Calculated properties

| formula | space group | method | formation energy [eV per atom] |
|---|---|---|---|
| Nb2TiSiC4 | P3m1, #156 | r2SCAN | -0.13 |
| Tl2NiBr5 | I4mm, #107 | HSE06 | -0.78 |
| MgCdGe2Bi2As2 | C2 | PET-OMat-S (machine-learned potential) | 0.01 |
| Ba3Ca | Pmm2, #25 | r2SCAN | 0.04 |